{"compound": "bare Cu(111) surface", "system": "surface Cu atom (bonded to 9 Cu, and to 2 Si of the adsorbate; 0.1 Å above the adsorbate-free surface's top heavy atom) beside intact adsorbed Si2H6, adsorbed at a surface density of 1.14 × 10¹⁴ per cm²", "method": "r²SCAN+rVV10", "remark": "partly dissociated, with a bond stretched by over 18%; at best metastable, as a reacted form is lower", "shortest bond length Cu-Cu [Å]": 2.51, "longest bond length Cu-Cu [Å]": 2.61, "shortest bond length Cu-Si (to the adsorbate) [Å]": 2.30, "longest bond length Cu-Si (to the adsorbate) [Å]": 2.34}